Calculations on Ni$_{3}$GeSi$_{2}$ (space group Pmmn, no. 59) with PBE yield an a-axis lattice constant of 3.153 Å, a b of 9.843 Å, a c-axis length of 4.753 Å, a mass density of 6.865 g cm⁻³, a mean nearest-neighbor separation of 2.364 Å and a shortest nearest-neighbor distance of 2.361 Å.
With LDA, we obtain for the NbN (110) surface (space group I4$_{1}$md, no. 109) (t$_{film}$ = 17.5 Å) a CBM depth below vacuum of 2.7 eV.
With r2SCAN, we obtain for neutral antisite Sr on the Ta sublattice in cubic perovskite SrTaO$_{3}$ (space group Pm$\bar{3}$m, no. 221) (simulation box of 40 atoms) (remark: doubtful) an average DOS within approximately ±0.4 eV of the Fermi level of 0.210 states/eV per atom.
With r2SCAN, we obtain for TaNbWCo$_{9}$ (space group R3m, no. 160) (remark: doubtful: it includes the strain energy of another functional's geometry) an alloy formation enthalpy from the R3m parent compounds Ta$_{2}$WCo$_{9}$ and Nb$_{2}$WCo$_{9}$ of 0.099 meV atom⁻¹.